Calculated properties

compound  system  theory  remark  BE(Ir 4f7/2) relative to the Fermi edge with single-line experimental calibration [eV]  Ir 4f7/2 core-level shift with respect to the substrate line [eV]
Ir(111), with a quarter layer of O in fcc hollows (2×2)  surface Ir atom (bonded to 9 Ir, and to N of the adsorbate; 1.1 Å below the adsorbate-free surface's top heavy atom) beside intact adsorbed HNEtMe, coverage 0.98 per nm²  PBEsol ΔSCF on r2SCAN+rVV10 geometries  its lab check passed, but had no case like this  60.49  -0.31